Simulation summary

With DFT (PBEsol), we obtain for the band of the Si-H stretch of SiH2 bonded to N and O (2 modes per cell) at the reacting site after the step O-SiMe3* + SiH2(NEt2)2 → O-SiH2(NEt2)* + SiMe3(NEt2) (earlier: SiMe3(NMe2) binds at O-H and loses NMe2 as HNMe2) on alpha-cristobalite SiO2 (101) surface carrying 4.9 × 10¹⁴ single silanols/cm² (cell covering 1.6 square nanometres) (remark: the product may have lower forms) an avg. bond length (stretching bonds) of 1.496 Å.